Computed values

crystal; space group; system; theory; total spin population on the B atoms [electrons]; total spin population on the N atoms [electrons]
h-BN; P63/mmc; N on B's site next to a vacancy of B, at the measured lattice, charge +1, spin 1, about C2v symmetry; hybrid DFT (HSE06); 0.27; 1.73